cubic K2PtBr6(111) slab, terminated by KBr3 over Pt by r2SCAN+rVV10 -> outer atoms move out from slab middle (Br) 0.01 Å, outer atoms move out from slab middle (K) -0.32 Å
MnGeO2 [P21, #4] by r2SCAN+U+rVV10 -> layer thickness between outermost nuclei 5.61 Å, layer spacing in the crystal 7.42 Å, shortest contact between layers 2.75 Å
defect chalcopyrite ZnAl2Se4, substitutional Ni on the Zn site by r2SCAN with HSE06 band edges -> unpaired electrons (charge +1) 3, unpaired electrons (charge 0) 2, unpaired electrons (charge -1) 1
stannite-type CuZn2GaSe4, Zn-on-Ga antisite defect by r2SCAN with HSE06 band edges -> transition level above valence band (0/-1) 0.06 eV, transition level below conduction band (0/-1) 1.74 eV
CaF2, Cu migration by the interstitial mechanism, fluorite-type, charge +2, unpaired electrons: 1 by RPA+ on HSE06's orbitals (remark: r2SCAN's value in the smaller cell, where this and the later corrections are taken, differs from the larger cell's by 0.23 eV; this method missed its lab check) -> migration barrier (in all three dimensions) 2.16 eV
ordered In1.5Al0.5O3(21-34) slab [R-3, #148], terminated by In2O3 over In2Al2O6, from the bulk band edges by HSE06 hybrid DFT -> electron affinity 3.7 eV
YSc2In3Te6(001) slab [C2/m, #12], terminated by half a plane of In over 3 Te by r2SCAN+rVV10 -> outer atoms move out from slab middle (In) -0.32 Å
Fe10O11(100) slab [P-1, #2], terminated by O over Fe and FeO, from the bulk band edges by r2SCAN+U -> electron affinity 3.3 eV